Task: estimate the r2SCAN result for TiPH (P-6m2).
Answer: interband ε_2 at 3 eV 10 and interband ε_2 at 5 eV 13

Task: estimate the r2SCAN result for potassium octahydrotriborate (P21/m).
Answer: calculated band gap 6.5 eV

Task: estimate the r2SCAN result for La2Pt12Ga7 (P-6).
Answer: resistivity–mean free path product along the worst axis 40.7 ×10⁻¹⁶ Ω m²

Q: What does r2SCAN give for Zr2Ir2BiAs (Pm)?
A: The V/N is 21 Å³/atom.

Q: What does r2SCAN give for Ta2Co3Au2 (R-3m)?
A: The resistivity–mean free path product along the worst axis is 19.2 ×10⁻¹⁶ Ω m² and the charge-current spin polarization P_j is 18 %.

Q: What does r2SCAN+rVV10 give for KScTeSe (R3m)?
A: The electric field gradient (EFG) V_zz at potassium nuclei is -1.59 ×10²¹ V/m², the K-site field-gradient asymmetry parameter is 0.00, the size of the K NMR quadrupolar coupling C_Q is 2.32 MHz, the K NQR frequency ν_NQR (highest line) is 1.16 MHz, the electric field gradient (EFG) V_zz at scandium nuclei is 0.079 ×10²¹ V/m² and the Sc-site field-gradient asymmetry parameter is 0.00.

Task: estimate the r2SCAN result for La8YIn2 (Immm).
Answer: number of electrons in occupied 5d states per La atom 2.3, band center ε_5d − E_F of occupied La states -1.04 eV, number of electrons in occupied 4f states per La atom 0.1, band center ε_4f − E_F of occupied La states -0.69 eV, number of electrons in occupied 4d states per Y atom 1.8 and band center ε_4d − E_F of occupied Y states -0.77 eV

Task: estimate the r2SCAN+rVV10 result for Ca6AsN2I3 (C2/m).
Answer: density of states effective mass for electrons 1.4 m_e, effective density of states in the conduction band at 300 K 4.3e+19 cm^-3, gap to the next-higher conduction band 0.31 eV, m_h* 7.4 m_e, hole density-of-states effective mass 7.7 m_e and effective density of states in the valence band at 300 K 5.4e+20 cm^-3

Q: What does r2SCAN+rVV10 give for C6H12N2O4Pd (P-1)?
A: The formation enthalpy is -0.5 eV/atom.

Q: What does r2SCAN+rVV10 give for C5H6CoO4 (P2/c)?
A: The net magnetic moment μ is 0.0 μB/atom.

Task: estimate the r2SCAN+rVV10 result for GdBr3·6H2O (P2/c).
Answer: m(Gd) 6.89 Bohr magnetons

Task: estimate the r2SCAN result for HfZr3 (Pmm2).
Answer: DOS at E_F with SOC 0.72 per eV per atom and binding energy per atom relative to free atoms (SOC included) 5.69 eV/atom